First-principles data

We ran r2SCAN on the Pd-Cu compound PdCu4 (Cmmm) and found that its bulk modulus B is 168 GPa.
When RbGdW2O8 (rubidium gadolinium tungsten oxide) (C2/c) is calculated with r2SCAN+U, the bulk modulus B is 101 GPa.
We ran r2SCAN on Hf2N (hafnium nitride) (Pnnm) and found that its bulk modulus B is 199 GPa.
We ran r2SCAN on La3Dy (I4/mmm) and found that its bulk modulus B is 27 GPa.
We ran r2SCAN+U on HgNiF6 (mercury nickel fluoride) (R-3) and found that its bulk modulus B is 38 GPa.
We ran r2SCAN+rVV10 on HfZrS2 (R-3m) and found that its bulk modulus B is 151 GPa.
When TbNi6Ge4 (terbium nickel germanide) (R-3m) is calculated with r2SCAN, the bulk modulus B is 151 GPa.
When the Y-Mn-Co compound Y2MnCo2 (Immm) is calculated with r2SCAN, the bulk modulus B is 82 GPa.
When HfCu2 (P6/mmm) is calculated with r2SCAN, the bulk modulus B is 141 GPa.
When BaCuV2O7 (barium copper vanadium oxide) (Pnma) is calculated with r2SCAN+U, the bulk modulus B is 82 GPa.
When BaDy2NiO5 (Immm) is calculated with r2SCAN+U, the bulk modulus B is 148 GPa.
We ran r2SCAN on CoNiSi4 (cobalt nickel silicide) (R-3m) and found that its bulk modulus B is 188 GPa.
When AgGa5Se8 (silver gallium selenide) (P-42m) is calculated with r2SCAN, the bulk modulus B is 39 GPa.
When Hf7B6CN2 (Cmmm) is calculated with r2SCAN, the bulk modulus B is 242 GPa.
We ran r2SCAN+D4 on CdI2-type HfSe2 and found that its bulk modulus B is 31 GPa.
When Ca3BiO (calcium bismuth oxide) (Pm-3m) is calculated with r2SCAN+rVV10, the bulk modulus B is 54 GPa.
We ran r2SCAN on Sn2TeS (P21/m) and found that its bulk modulus B is 25 GPa.
When the Ce-Cu-Ga-Al compound CeCu4Ga4Al4 (I4/mmm) is calculated with r2SCAN, the bulk modulus B is 105 GPa.
We ran r2SCAN on CdMgSi2P4 (I-4) and found that its bulk modulus B is 81 GPa.
When Zr6RuO (zirconium ruthenium oxide) (P-1) is calculated with r2SCAN, the bulk modulus B is 129 GPa.
We ran r2SCAN on ScNiIrSi3 (scandium nickel iridium silicide) (I4/mmm) and found that its bulk modulus B is 169 GPa.
We ran r2SCAN+rVV10 on SrAl2Sb2O7 (R32) and found that its bulk modulus B is 67 GPa.
When the Ti-In-Bi compound Ti6InBi (Amm2) is calculated with r2SCAN, the bulk modulus B is 96 GPa.
In experiments on Mg2C (Fm-3m), the bulk modulus is 87 GPa (cubic). We ran r2SCAN on antifluorite Mg2C and found that its bulk modulus B is 98 GPa.